Calculated properties

Within RPBE//r2SCAN+rVV10, the reaction SiH4(g) → SiH3* + H* (dissociative adsorption) at the two atoms of one dimer (bare Ge and bare Ge) on clean Si(001)-(2×1) surface with Ge as the topmost atomic layer (periodic surface cell, 2.36 nm²) (remark: not checked against measurements) is found to have an adsorption energy prior to reaction, negative for binding of 0.07 eV and a ΔE<sub>rxn</sub> from the separated reactants to the product of -0.91 eV.
The reaction N-H* + AlMe3 → N-AlMe2* + CH4 (first ligand exchange) on Si(100)-(2×1), with one NH2 and one H on each dimer, and every NH2 on the same side of the row (1.18 nm² cell) was studied in HSE06-D3(BJ)//r2SCAN+rVV10 (remark: not checked against measurements), where its adsorption energy prior to reaction (negative values indicate binding) equals -1.42 eV, its reaction energy from separated reactants to separated products equals -1.28 eV, its ΔE<sub>rxn</sub> (separated reactants → separated products, best site found) equals -2.12 eV, its pre-desorption reaction energy E<sub>rxn</sub> (vs. separated reactants) equals -1.49 eV and its energy change on desorption of the product molecule (adsorbed → gas) equals 0.21 eV.
Within ωB97M-V//r2SCAN+rVV10 with a CCSD(T) cluster correction, the etch step (*O)2SiF2 + H2O(g) → (*O)SiF2(OH) + *OH (H2O breaking the Si-O back bond) on amorphous SiO<sub>2</sub> with an OH coverage of 4.1 nm⁻² (reactant-state bonds at one Si centre: r(Si–F) = 1.58/1.58 Å, r(Si–O) = 1.59/1.61 Å, cell area = 1.45 nm²) (remark: not checked against measurements; one patch of a glass that a learned potential made; one site of one small amorphous model; the reference surface relaxed to a lower form; the surface is metastable, as it has a lower form) is found to have a pre-reaction adsorption energy, negative for a bound state of -0.32 eV and a ΔE from the separated reactants to the product of -0.16 eV.